* a-InGaZnO4 obtained at a quenching rate of 270 K ps⁻¹, In atom (neighbours O at 2.00, 2.12, 2.13 and 2.18 Å; H at 1.93 Å; nearest metal Ga at 3.08 Å; 1.93 Å from the defect) at an O vacancy holding one H (charge 0; as H on metal; the missing O was bonded to 2 In and 1 Zn; nearest metals In at 1.8 Å, In at 2.0 Å, In at 2.6 Å, Ga at 3.2 Å and Ga at 3.3 Å): DFT-r2SCAN (remark: not checked against measurements; a learned potential made the glass; this method's Ga and In couplings were 30 to 70% too small in two measured radicals; the isotropic part lacks core polarization; this form is never the stable one in HSE06) A_iso(¹¹⁵In) 146 MHz, ¹¹⁵In A-tensor principal value (smallest by absolute value) 137 MHz, ¹¹⁵In hyperfine coupling tensor principal component (intermediate in magnitude) 138 MHz, ¹¹⁵In hyperfine coupling tensor principal component (largest in magnitude) 163 MHz